Q: What does DFT-PBEsol give for monoclinic Hf5N4Te4 (P2/m)?
A: The calculated band gap is 0.00 eV.

Q: What does DFT (r2SCAN) give for tetragonal Li4MoFe8 (I4/m)?
A: The calculated band gap is 0.00 eV.

Task: estimate the DD-RSH-CAM with spin-orbit coupling result for rhombohedral NaBa4Lu3H6O6 (R-3).
Answer: calculated band gap 6.16 eV

Task: estimate the hybrid DFT (HSE06) result for orthorhombic PdIn2O4 (Immm).
Answer: calculated band gap 1.13 eV

Q: What does DFT (r2SCAN) give for CuZn2NiS4 (I-42m)?
A: The calculated band gap is 0.00 eV.

Q: What does DD-RSH-CAM with spin-orbit coupling give for Si3As2H6 (I213)?
A: The calculated band gap is 6.63 eV.

Q: What does r²SCAN+U give for monoclinic CuGe7V8O32 (Cm)?
A: The calculated band gap is 0.79 eV.

Task: estimate the DFT (r2SCAN) result for Na6Ca4(O2)(SO4)6 (P1).
Answer: calculated band gap 3.91 eV